Calculated properties

Compound & Symmetry & Method & Result \\
\hline
YNi2As2 & P4/nmm & r2SCAN meta-GGA & theoretical band gap 0.00 eV \\
UCoSb$_2$ & I4/mmm & r2SCAN meta-GGA & formation energy -0.42 eV per atom \\